Computed values

TASK run on HfZrBr₈ (space group P2, no. 3) (remark: doubtful) finished: hole conductivity effective mass (directional harmonic mean) = 2.474 m₀